DFT results

* K2AgIrH6 (P-3m1): HSE06 density ρ 4.090 g/cm^3, mean nearest-neighbor separation 1.958 Å, lattice parameter a 5.781 Å, c-axis length 5.391 Å, average nearest-neighbor distance at the 6-coordinate Ag site 2.249 Å
* hexagonal CaMoN2 (P6_3/mmc): r2SCAN density ρ 6.028 g/cm^3, mean nearest-neighbor separation 2.203 Å, lattice parameter a 3.025 Å, c-axis length 11.40 Å, average nearest-neighbor distance at the 6-coordinate Ca site 2.369 Å